Calculated properties

We ran DFT-r2SCAN on an O atom (bonded to 2 In, 1 Ga and 1 Zn; 2.52 Å from the defect) at interstitial H (charge -1; as H on metal; nearest metals Ga at 1.7 Å, In at 1.8 Å, Zn at 3.0 Å, In at 3.0 Å and Zn at 3.1 Å) in amorphous indium gallium zinc oxide with an atomic ratio of In:Ga:Zn = 2:1:2 (remark: not checked against measurements; a learned potential made the glass; usually not the lowest form at this charge; includes a lasting rearrangement of the glass; without the cell's charged background, about 0.2 eV higher per unit of positive charge; with the core hole its sign may differ) and found that its initial-state contribution to the O 1s binding energy shift from the average over O atoms in the defect-free film is 0.08 eV and its initial-state chemical shift of the O 1s XPS binding energy from the same atom's defect-free value is 0.24 eV.

When an O atom (bonded to 2 In and 2 Ga; 3.73 Å from the defect) at an O vacancy holding one H (charge +1; as H on metal; the missing O was bonded to 2 In, 1 Ga and 1 Zn; nearest metals In at 2.0 Å, In at 2.1 Å, Ga at 2.7 Å, Zn at 2.9 Å and Zn at 3.0 Å) in amorphous indium gallium zinc oxide with an atomic ratio of In:Ga:Zn = 3:2:1 is calculated with DFT-r2SCAN (remark: not checked against measurements; a learned potential made the glass; without the cell's charged background, about 0.2 eV higher per unit of positive charge; with the core hole its sign may differ), the initial-state contribution to the O 1s binding energy shift from the average over O atoms in the defect-free film is 0.21 eV and the initial-state chemical shift of the O 1s XPS binding energy from the same atom's defect-free value is 0.06 eV.

We ran DFT-r2SCAN on an O atom (bonded to 1 Ga and 2 Zn; to 1 Ga and 3 Zn without the defect; 3.24 Å from the defect) at an O vacancy (charge +2; the missing O was bonded to 4 Zn; nearest metals Zn at 2.4 Å, Zn at 2.8 Å, Zn at 3.0 Å, Zn at 3.1 Å and Ga at 3.6 Å) in amorphous indium gallium zinc oxide with an atomic ratio of In:Ga:Zn = 1:3:6 (remark: not checked against measurements; a learned potential made the glass; includes a lasting rearrangement of the glass; without the cell's charged background, about 0.2 eV higher per unit of positive charge; with the core hole its sign may differ) and found that its initial-state contribution to the O 1s binding energy shift from the average over O atoms in the defect-free film is 0.60 eV and its initial-state chemical shift of the O 1s XPS binding energy from the same atom's defect-free value is -0.13 eV.

When an O atom (bonded to 3 In; to 4 In without the defect; 2.38 Å from the defect) at an O vacancy (charge +2; the missing O was bonded to 4 In; nearest metals In at 2.1 Å, In at 2.2 Å, In at 2.5 Å, In at 2.6 Å and Zn at 3.4 Å) in amorphous indium gallium zinc oxide with an atomic ratio of In:Ga:Zn = 10:1:1 is calculated with DFT-r2SCAN (remark: not checked against measurements; a learned potential made the glass; without the cell's charged background, about 0.2 eV higher per unit of positive charge; with the core hole its sign may differ), the initial-state contribution to the O 1s binding energy shift from the average over O atoms in the defect-free film is -0.58 eV and the initial-state chemical shift of the O 1s XPS binding energy from the same atom's defect-free value is 0.10 eV.